According to LAK on r2SCAN geometries, an O atom (of a hydroxyl; neighbours Zn at 1.95 Å (which has 3 O), In at 2.13 Å (4 O); H at 0.974 Å; 0.97 Å from the defect) at an O vacancy holding two H (charge +2; as one H on metal and a hydroxyl; the missing O was bonded to 2 In and 1 Ga; nearest metals Ga at 1.7 Å, In at 2.0 Å, In at 2.3 Å, In at 3.6 Å and Zn at 4.6 Å) in amorphous InGaZnO4 of low density (4.75 g/cm³) (remark: such values missed their lab check; a learned potential made the glass) has a quadrupole coupling C_Q of ¹⁷O of 6.90 MHz and a field-gradient asymmetry η of 0.64.